Formula	Symmetry	System	Theory	Remark	Result
cubic magnesium dioxide	-	-	SevenNet-l3i5 (machine-learned potential)	-	cell volume per atom 10 Å³ per atom
Ni<sub>3</sub>In<sub>2</sub>	P6<sub>3</sub>/mmc	-	MACE-MPA-0 (machine-learned potential)	without LO-TO splitting	top zone-centre optical mode 224 cm⁻¹
D019 WCo3	P63/mmc	Ni substituting for Co, 1 in 18	PBEsol	-	average DOS within approximately ±0.4 eV of the Fermi level 0.825 states/eV per atom; degree of spin polarisation around E<sub>F</sub> -5.43 %; total spin magnetic moment of the cell 4.165 μ_B; maximum spin magnetic moment on a single atom 0.343 μ_B
Al<sub>8</sub>Sb<sub>3</sub>P<sub>5</sub>	C2	-	PBEsol	-	electron effective mass m* 0.40 mₑ
LiH<sub>3</sub>Si<sub>2</sub>O<sub>6</sub>	Fdd2	-	MACE-MPA-0 (machine-learned potential)	-	Voigt–Reuss–Hill shear modulus 26.21 GPa; VRH Young's modulus 61.31 GPa; ω<sub>max</sub>(Γ) of the simulation cell 3532 cm⁻¹; Poisson's ratio (Hill) 0.170; longitudinal sound speed in the polycrystalline material 5.567 km s⁻¹; transverse elastic wave velocity in the polycrystal 3.512 km s⁻¹
MgSn<sub>2</sub>O<sub>3</sub>	Pmmn	free-standing 2D crystal, 1 layer	MGGAC	-	VBM depth below vacuum 5.9 eV
chalcopyrite CuBSe2	I-42d	In substituting for Cu, 1 in 10	GAM	doubtful: it includes the strain energy of another functional's geometry	substitution energy E<sub>sub</sub> 2.2 eV
Mg<sub>2</sub>Sc<sub>6</sub>N	Fm-3m	(111) face, 5.2 Å film	PBEsol	-	workfunction 3.9 eV
YScInN<sub>3</sub>	P4/nmm	(001) face, 13.9 Å film	r2SCAN+rVV10	-	surface energy 1.2 J/m²
Pd<sub>5</sub>HgAs	P4/mmm	neutral boron interstitial (B<sub>i</sub>), 28-atom cell, from the pure elements	optB88-vdW	doubtful: it includes the strain energy of another functional's geometry	energy of formation 1.1 eV
IrNi<sub>3</sub>B<sub>2</sub>	-	(100)-cut slab, about 11 Å thick ({111} on the underlying cubic axes), with Pd for the outermost Ir	r2SCAN	-	workfunction 4.6 eV
ScSeS	P-1	-	r2SCAN	-	theoretical band-gap energy 1.4 eV
ScSbSe	P4/nmm	(110) face, 5.4 Å film	LDA	doubtful	average DOS within approximately ±0.2 eV of the Fermi level 0.616 states/eV per atom
Ca2LaNbO6	R3	P substituting for O (next to 2 Ca, 1 La and 1 Nb), 1 in 18	TASK	doubtful	theoretical largest E<sub>g</sub> near the Fermi energy 1.418 eV
Cd5S2Se3	C2	-	LDA	-	theoretical direct band gap 0.432 eV
Pd2P	Fm-3m	(111) surface, 16.3 Å film	r2SCAN+D3(BJ)-ATM	-	average DOS within approximately ±0.2 eV of the Fermi level 0.573 states/eV per atom